formula; space group; theory; remark; net magnetization [Bohr magnetons per atom]
triclinic NiIn₂₄As₇Se₄₈; P1; r2SCAN+rVV10; the magnetic order is undecided; 0.01
rhombohedral GaAlO₃; R32; r2SCAN+rVV10; -; 0.00